Simulation summary

HSE06 with spin–orbit coupling gives electrons in cubic strontium chloride a thermopower at 900 K for a doping level of 1e+18 cm⁻³ of -639 uV/K, a thermopower at 900 K for a doping level of 1e+19 cm⁻³ of -444 uV/K, a thermopower at 900 K for a doping level of 1e+20 cm⁻³ of -266 uV/K and a thermopower at 900 K for a doping level of 1e+21 cm⁻³ of -123 uV/K.
r2SCAN with spin–orbit coupling gives electrons in AgPSe in Pnma, #62 (remark: The undoped crystal's own electrons and holes change the coefficient by 10 μV/K or more up to 10²⁰ per cm³ at 300 K, up to 10²¹ at 600 K and up to 10²¹ at 900 K, and the second set's often at heavier doping and lower temperature too. Those values hang on the overlap, and on giving electrons and holes the same relaxation time. r2SCAN can close a real gap. HSE06 gives these bands a gap of 0.02 eV) a thermopower at 900 K for a doping level of 1e+18 cm⁻³ of -38 uV/K, a thermopower at 900 K for a doping level of 1e+19 cm⁻³ of -39 uV/K, a thermopower at 900 K for a doping level of 1e+20 cm⁻³ of -48 uV/K and a thermopower at 900 K for a doping level of 1e+21 cm⁻³ of -63 uV/K.
HSE06 with spin–orbit coupling gives holes in KTaB2O6 in Pmn21 a thermopower at 900 K for a doping level of 1e+18 cm⁻³ of 794 uV/K, a thermopower at 900 K for a doping level of 1e+19 cm⁻³ of 596 uV/K, a thermopower at 900 K for a doping level of 1e+20 cm⁻³ of 398 uV/K and a thermopower at 900 K for a doping level of 1e+21 cm⁻³ of 198 uV/K.
HSE06 with spin–orbit coupling predicts that holes in lead(IV) sulfide in Pa-3, #205 has a thermopower at 900 K for a doping level of 1e+18 cm⁻³ of 547 uV/K, a thermopower at 900 K for a doping level of 1e+19 cm⁻³ of 366 uV/K, a thermopower at 900 K for a doping level of 1e+20 cm⁻³ of 186 uV/K and a thermopower at 900 K for a doping level of 1e+21 cm⁻³ of 70 uV/K.
r2SCAN with spin–orbit coupling predicts that holes in Ca3OSi in Imma, #74 (remark: The undoped crystal's own electrons and holes change the coefficient by 10 μV/K or more up to 10¹⁸ per cm³ at 600 K and up to 10¹⁹ at 900 K, and the second set's often at heavier doping and lower temperature too. Those values hang on the gap, and on giving electrons and holes the same relaxation time. r2SCAN usually makes a gap too narrow. HSE06 gives these bands a gap of 0.58 eV) has a thermopower at 900 K for a doping level of 1e+18 cm⁻³ of 73 uV/K, a thermopower at 900 K for a doping level of 1e+19 cm⁻³ of 226 uV/K, a thermopower at 900 K for a doping level of 1e+20 cm⁻³ of 181 uV/K and a thermopower at 900 K for a doping level of 1e+21 cm⁻³ of 73 uV/K.
r2SCAN with spin–orbit coupling predicts that electrons in Ba3Ca2O12SrW2 in P1, #1 has a thermopower at 900 K for a doping level of 1e+18 cm⁻³ of -739 uV/K, a thermopower at 900 K for a doping level of 1e+19 cm⁻³ of -540 uV/K, a thermopower at 900 K for a doping level of 1e+20 cm⁻³ of -343 uV/K and a thermopower at 900 K for a doping level of 1e+21 cm⁻³ of -150 uV/K.
r2SCAN with spin–orbit coupling predicts that holes in indium germanate in Fd-3m, #227 has a thermopower at 900 K for a doping level of 1e+18 cm⁻³ of 866 uV/K, a thermopower at 900 K for a doping level of 1e+19 cm⁻³ of 667 uV/K, a thermopower at 900 K for a doping level of 1e+20 cm⁻³ of 469 uV/K and a thermopower at 900 K for a doping level of 1e+21 cm⁻³ of 269 uV/K.
HSE06 with spin–orbit coupling predicts that electrons in O20Sn3Ti7 in Cmmm, #65 has a thermopower at 900 K for a doping level of 1e+18 cm⁻³ of -672 uV/K, a thermopower at 900 K for a doping level of 1e+19 cm⁻³ of -474 uV/K, a thermopower at 900 K for a doping level of 1e+20 cm⁻³ of -280 uV/K and a thermopower at 900 K for a doping level of 1e+21 cm⁻³ of -119 uV/K.